DFT results

PySCF (B3LYP, small basis) predicts that SnMe2(NMe2)(NEt2), 200 °C has an E_TS on oxide of -0.39 eV, an oxide-surface reaction energy of -0.86 eV, a log₁₀ S (selectivity for oxide) of 9.65 and a log₁₀ of the saturation dose for coating the hole, in Pa·s of 1.52.